At the HSE level, Sr on Hf's site next to Y on Hf's site in monoclinic HfO2 (space group P21/c) (remark: the host may rearrange around Sr_Hf–Y_Hf(0); the host may rearrange around Sr_Hf–Y_Hf(-1)) shows a transition level above valence band (0/-1) of 0.66 eV and a transition level below conduction band (0/-1) of 5.03 eV.
At the r²SCAN level, the (10-10) surface plane of anti-NiAs-type niobium mononitride (outermost layer Nb, subsurface 2 N) shows a surface energy of 2.5 J/m².
According to r2SCAN+rVV10, the (10-17) surface plane of Ba4CaS5 (space group R-3m, No. 166) (outermost layer a half-occupied layer of S, subsurface Ba, S, Ba, S and Ca) has an outer atoms move out from slab middle (S) of 0.05 Å.
At the r2SCAN+rVV10 with HSE06 band edges level, the point defect Hf_As in α-arsenic(III) telluride (space group C2/m, No. 12) (4i site, fractional coordinates 0.29, 0, 0.86, growth regime where this defect forms most readily) shows a formation energy with Fermi level in mid gap of 0.52 eV.
According to r2SCAN with HSE06 band edges, the point defect Si_Mg in MgCdSi2As4 (space group I-4, No. 82) has an emission width at 300 K (electron capture at charge +2) of 0.29 eV.
According to r²SCAN, the (100) surface plane of Cd2GeAs4 (space group Pnma, No. 62) (outermost layer As, subsurface Cd2As, from the bulk band edges) has an ionization potential of 4.9 eV.
According to r²SCAN, the (111) surface plane of NaCl-type tin monophosphide (outermost layer P, subsurface Sn) has a work function of 4.9 eV.
At the r2SCAN with HSE06 band edges level, the point defect F_O in sillimanite (Al2SiO5) (4c site (0.0, 0.25, 0.52)) shows a zero phonon line (hole capture at charge -1) of 4.87 eV, a relaxation energy (hole capture at charge -1) of 1.74 eV, a mean phonon energy (hole capture at charge -1) of 68 meV, a lower bound on the Huang Rhys factor (hole capture at charge -1) of 25.6, a classical barrier to nonradiative capture (hole capture at charge -1) of 1.41 eV and an emission peak if radiative (hole capture at charge -1) of 3.13 eV.
According to r2SCAN+rVV10 with HSE06 band edges, the point defect H_i in Sb2S3 (antimony(III) sulfide) (space group P-1, No. 2) (growth conditions giving the lowest defect formation energy) (remark: further charges may be stable) has a formation energy with Fermi level in mid gap of 1.15 eV.
According to r2SCAN with HSE06 band edges, the point defect In_i in Bi2In4S9 (space group P-3c1, No. 165) (growth conditions giving the lowest defect formation energy) (remark: further charges may be stable) has a formation energy with Fermi level at valence band top (charge +3) of -2.48 eV and a formation energy with Fermi level at valence band top (charge +1) of 0.37 eV.
At the r2SCAN+U level, a randomly mixed alloy of Bi2Fe3.5Al0.5O9 (space group Pbam, No. 55) shows a mixing energy of 3.8 meV/atom, an interaction parameter of 0.131 eV per shared site, a net spin moment of 0.00 μB/atom, a density of 6.34 g/cm³ and a volume above Vegard's law of 0.0 %.
At the r2SCAN+U level, the (11-20) surface plane of Sr3CaMnO6 (space group R-3c, No. 167) (outermost layer 2 Sr, subsurface 2 O, from the bulk band edges) shows an ionization potential of 3.8 eV.